Calculated properties

Within revPBE, Ta<sub>2</sub>NbC<sub>3</sub> (I4/mmm) is found to have a density of states within about 0.4 eV of the Fermi level of 0.307 states/eV per atom.

A two-dimensional crystal of GdYBr<sub>6</sub> (C2) (1-layer) was studied in PBE+D3(BJ), where its cleavage energy equals 0.18 J/m2.

Within PET-OMat-S (machine-learned potential), the (010) Ti<sub>2</sub>HfCN<sub>2</sub> surface (Imm2) (6.5 Å thick) is found to have a surface energy of 1.32 J/m2.

the (100) Pb<sub>4</sub>SnSe<sub>5</sub> surface (I4/mmm) (8.6 Å thick) was studied in DFT-PBEsol, where its mean distance to the nearest neighbour equals 2.838 Å, its distance between the film's outermost nuclei equals 6.440 Å and its shortest distance between two atoms equals 2.787 Å.

A two-dimensional crystal of BiSbSeTe<sub>2</sub> was studied in DFT-PBEsol, where its formation energy equals -0.17 eV/atom.

Within optB88-vdW, Br incorporated on the Te sublattice in 1T-platinum ditelluride (sublattice concentration 1/18) is found to have a density of states within about 0.4 eV of the Fermi level of 0.411 states/eV per atom.

Within rev-vdW-DF2, the (001) surface of Co (Fm-3m) (12.1 Å film) is found to have a work function of 4.96 eV. Measurements on Co (fcc, Fm-3m) find a work function of 5 eV.

SnMgO<sub>2</sub> (P2<sub>1</sub>/m) was studied in DFT-PBEsol, where its formation energy equals -1.89 eV/atom.

Within DFT-PBEsol, Pb incorporated on the Mg sublattice in Li<sub>2</sub>Mg (Cmcm) (sublattice concentration 1/12) (remark: doubtful: it includes the strain energy of another functional's geometry) is found to have a substitution energy of -1.15 eV.

Within PET-MAD-S 1.6+D3(BJ) (machine-learned potential), Al3InGaAs5 (Pm) is found to have a formation energy of -0.51 eV/atom.

Within PBE+D2, a two-dimensional crystal of VAsBr (P3m1) (1-layer) is found to have a net magnetic moment of 0.33 μB/atom.

the (11-20) AlInN<sub>2</sub> surface (R-3m) (7.6 Å thick) was studied in DFT (LDA), where its work function equals 4.59 eV.